Calculated properties

amorphous InGaZnO4 of low density (4.75 g/cm³), Ga atom (bonded to 4 O; 3.53 Å from the defect) at an O vacancy holding one H (charge +1; as H on metal; the missing O was bonded to 2 In and 1 Ga; nearest metals Ga at 1.8 Å, In at 2.3 Å, In at 2.7 Å, Zn at 3.2 Å and In at 3.5 Å)
functional: LAK on r²SCAN geometries
remark: such values missed their lab check; a learned potential made the glass
quadrupole coupling C_Q of ⁷¹Ga: 21.4 MHz

Ga$_{2}$O$_{3}$ in the amorphous phase, Ga atom (bonded to 4 O; 3.74 Å from the defect) at an O vacancy (charge 0; the missing O was bonded to 3 Ga; nearest metals Ga at 1.5 Å, Ga at 1.7 Å, Ga at 2.2 Å, Ga at 3.3 Å and Ga at 3.5 Å)
functional: r2SCAN
remark: such values missed their lab check; a learned potential made the glass
quadrupole coupling C_Q of ⁷¹Ga: 24.0 MHz
field-gradient asymmetry η: 0.55

Ga-Zn-O in the amorphous phase (Ga:Zn at. ratio 2:1), Ga atom (bonded to 4 O; 2.46 Å from the defect) at an O vacancy holding two H (charge +2; as one H on metal and a hydroxyl; the missing O was bonded to 3 Ga; nearest metals Ga at 1.6 Å, Ga at 2.0 Å, Ga at 2.7 Å, Ga at 3.4 Å and Ga at 3.4 Å)
functional: LAK on r²SCAN geometries
remark: such values missed their lab check; a learned potential made the glass; includes a lasting rearrangement of the glass
quadrupole coupling C_Q of ⁷¹Ga: 20.7 MHz

In-Ga-O in the amorphous phase (In:Ga at. ratio 1:1), Ga atom (bonded to 4 O at 1.81 to 1.97 Å), defect-free, quenched sample 3
functional: r2SCAN
remark: such values missed their lab check; a learned potential made the glass
quadrupole coupling C_Q of ⁷¹Ga: 29.9 MHz
field-gradient asymmetry η: 0.19